First-principles data

NH2/NH-terminated a-Si3N4 (4.3 and 4.3 nm⁻², respectively) versus OH-terminated a-SiO2 (4.1 nm⁻²), initial uptake of tricarbonyl(trimethylenemethane)ruthenium after the inhibitor acetylacetone (enol) (100 Pa; a layer with a one-molecule gap in each cell wherever it stays), p_precursor = 10 Pa / transition-state theory on optB88-vdW//r2SCAN+rVV10 (no better than guessing on published processes) (remark: r2SCAN+rVV10 missed its lab check on sticking probabilities; first steps on ideal surfaces, not a film's selectivity; one patch of a glass that a learned potential made; the reference surface relaxed to a lower form; the slab has a lower form; this approach missed its lab check on selectivity) / log10 of the relative uptake rate, Si3N4 vs. SiO2, at 150 °C -12.0